r²SCAN run on Pt₃S₈Se₆Ta₄ (space group P-3) (remark: the magnetic order is undecided) finished: largest atomic magnetic moment = 0.28 μB, μ_0M_s = 0.06 T, absolute value of the spin polarization at EF = 45 %